Calculated properties

formula; space group; case; method; remark; result
AlZr4InC2; P-6m2; at the lattice parameters of MgZr4InC2; r²SCAN+rVV10; -; near-Fermi-level density of states (DOS, window half-width ≈ 0.2 eV) 0.285 states/eV per atom
W2VB4; Immm; -; HSEsol; -; near-Fermi-level density of states (DOS, window half-width ≈ 0.2 eV) 0.287 states/eV per atom
Ba2CaAl; P4/mmm; at the lattice parameters of Sr2CaAl; r²SCAN+SOC; -; near-Fermi-level density of states (DOS, window half-width ≈ 0.2 eV) 0.784 states/eV per atom
Y2AsSe; Pmmn; at the lattice parameters of La2AsSe; DFT-LDA; -; near-Fermi-level density of states (DOS, window half-width ≈ 0.2 eV) 0.354 states/eV per atom
Ni2AuSi; P4/mmm; -; DFT (PBEsol); -; "near-Fermi-level density of states (DOS, window half-width ≈ 0.2 eV) 0.746 states/eV per atom; mean Fermi speed 3.175 10⁵ m/s; polycrystalline shear modulus in the Voigt-Reuss-Hill approximation 62.89 GPa; Young's modulus (Voigt–Reuss–Hill average) 171.4 GPa; single-crystal elastic constant C11 290.3 GPa; single-crystal elastic constant C12 144.1 GPa"
Au3AgZn2; P4/mmm; -; AM05; -; near-Fermi-level density of states (DOS, window half-width ≈ 0.2 eV) 0.264 states/eV per atom
TaTi2SiC4; P3m1; uniaxial [0001] strain of -0.8%; r2SCAN meta-GGA; -; "near-Fermi-level density of states (DOS, window half-width ≈ 0.2 eV) 0.262 states/eV per atom; strain energy 0.548 meV per atom; applied uniaxial stress (σ > 0 for tension) -1.774 GPa"
HfZr2MoN4; Pmmm; -; DFT (PBEsol); -; "near-Fermi-level density of states (DOS, window half-width ≈ 0.2 eV) 0.382 states/eV per atom; polycrystalline shear modulus in the Voigt-Reuss-Hill approximation 115.2 GPa; Young's modulus (Voigt–Reuss–Hill average) 304.7 GPa; Hill-averaged Poisson ratio 0.323; longitudinal sound velocity v_l (polycrystalline) 6.810 km/s; shear sound speed (polycrystalline) 3.484 km/s"
AgZn2; P-3m1; -; r2SCAN meta-GGA; -; "near-Fermi-level density of states (DOS, window half-width ≈ 0.2 eV) 0.241 states/eV per atom; mean Fermi speed 12.65 10⁵ m/s"
Hf2Ge; I4/mcm; -; AM05; -; near-Fermi-level density of states (DOS, window half-width ≈ 0.2 eV) 0.386 states/eV per atom
HfMoSi; P-62m; at the lattice parameters of TaMoSi; r2SCAN meta-GGA; -; near-Fermi-level density of states (DOS, window half-width ≈ 0.2 eV) 0.871 states/eV per atom
TiNi2P2; I4/mmm; -; r2SCAN meta-GGA; -; "near-Fermi-level density of states (DOS, window half-width ≈ 0.2 eV) 0.343 states/eV per atom; direction-averaged Drude plasma frequency 3.150 eV; Drude plasma frequency for light polarized in the basal plane 3.177 eV; intraband plasma frequency ω_p (E ∥ c) 3.095 eV; product of resistivity and electron mean free path, averaged over directions 19.75 10⁻¹⁶ Ω m²; (ρλ)_ab 19.38 10⁻¹⁶ Ω m²"
ZrIrNiSi2; I-4m2; -; r2SCAN meta-GGA; -; near-Fermi-level density of states (DOS, window half-width ≈ 0.2 eV) 0.517 states/eV per atom
LaIr; R-3m; -; r2SCAN meta-GGA; doubtful: the average over energy may be far from the value at the Fermi level itself, and can even change the other way; near-Fermi-level density of states (DOS, window half-width ≈ 0.2 eV) 0.749 states/eV per atom
Nb5Cr; Cmmm; -; DFT-LDA; doubtful: the average over energy may be far from the value at the Fermi level itself, and can even change the other way; near-Fermi-level density of states (DOS, window half-width ≈ 0.2 eV) 1.261 states/eV per atom
CaTiGa; P4/nmm; -; DFT (PBEsol); -; "near-Fermi-level density of states (DOS, window half-width ≈ 0.2 eV) 0.793 states/eV per atom; polycrystalline shear modulus in the Voigt-Reuss-Hill approximation 22.82 GPa; Young's modulus (Voigt–Reuss–Hill average) 59.69 GPa; single-crystal elastic constant C11 87.74 GPa; single-crystal elastic constant C12 15.70 GPa; single-crystal elastic constant C13 48.39 GPa"